First-principles data

At the MACE-MPA-0 (machine-learned potential) level, LaNaO2 in R-3m, #166 shows a lowest q = 0 optical phonon frequency ν_opt (minus sign if imaginary) of 96.73 cm-1.

At the DFT-PBE level, InGaPSb in Pmm2, #25 ((001)-plane biaxial strain: +2%) shows a lowest q = 0 optical phonon frequency ν_opt (minus sign if imaginary) of 57.12 cm-1.